DFT results

## Si7C (space group C2/m), +0.75% biaxial strain in the (001) plane
DFT-r2SCAN results
DOS near E_F (about ±0.4 eV): 0.062 states/eV per atom
energy difference ΔE with respect to the unstrained lattice: 1.501 meV per atom
mean in-plane stress (negative in compression): 1.798 GPa

## Ti3C2Si (space group No. 194), +2.4% biaxial strain in the (0001) plane, other dimensions held
DFT-PBEsol results
DOS near E_F (about ±0.4 eV): 0.313 states/eV per atom
energy difference ΔE with respect to the unstrained lattice: 18.96 meV per atom
mean in-plane stress (negative in compression): 10.38 GPa

## Al6Ni3Rh2Pt (space group No. 25)
revPBE results
DOS near E_F (about ±0.4 eV): 0.449 states/eV per atom

## Sn3Ni2Co4Fe3 (space group No. 164)
DFT-r2SCAN results
DOS near E_F (about ±0.4 eV): 0.520 states/eV per atom
degree of spin polarisation around E_F: -41.85 %
largest atomic spin magnetic moment: 3.186 μB

## Co2Ti (space group No. 194)
rVV10 results
DOS near E_F (about ±0.4 eV): 1.394 states/eV per atom
degree of spin polarisation around E_F: -9.08 %
largest atomic spin magnetic moment: 0.529 μB

## cubic spinel nickel rhodite
DFT-r2SCAN results
remark: not the ground state
DOS near E_F (about ±0.4 eV): 0.584 states/eV per atom
largest atomic spin magnetic moment: 1.483 μB

## NiScP (space group No. 62)
DFT-PBE results
DOS near E_F (about ±0.4 eV): 0.277 states/eV per atom

## AlP2N3 (space group C2/m), +0.5% biaxial strain in the (001) plane
vdW-DF-C09 results
remark: doubtful
DOS near E_F (about ±0.4 eV): 0.157 states/eV per atom